Calculated properties

Task: estimate the GGA-PBEsol result for ZnNi3 (space group Pm-3m) (on the lattice of Ni3Si).
Answer: mean distance to the nearest neighbour 2.447 Å and mean distance from the Zn site to its 12 nearest neighbours 2.447 Å

Task: estimate the PET-OMat-S (machine-learned potential) result for TiV2HfO8 (space group Cmm2) (remark: without LO-TO splitting).
Answer: top optical phonon 767 cm-1

Q: What does PET-OMat-S+D3(BJ) (machine-learned potential) give for HfSi5N8 (space group I-4)?
A: The energy of formation is -1.2 eV/atom.

Task: estimate the r²SCAN result for Mn3Pd3AsP2 (space group P-62m).
Answer: net moment 1.3 μB/atom

Task: estimate the TASK result for antifluorite PtK2Br6 (remark: doubtful).
Answer: hole mass (harmonic mean over directions) 1.217 m_e

Q: What does r²SCAN give for NiCoGe2 (space group Pmm2) (on the lattice of CoNiSn2)?
A: The density of states within about 0.2 eV of the Fermi level is 0.307 states/eV per atom, the mean Fermi velocity is 4.218 10⁵ m/s, the spin polarisation near the Fermi level is 50.35 % and the largest spin moment on one atom is 1.594 μB.

Task: estimate the GGA-PBEsol result for Al2PAs (space group R3m) (-1% biaxial strain in the (0001) plane).
Answer: volume 21 Å³/atom

Q: What does GGA-PBE give for RhSr2O2S2 (space group Imm2) (+1.5% uniaxial strain along [001])?
A: The longest distance from S to its first shell of neighbours is 2.651 Å and the mean transverse strain is -0.346 %.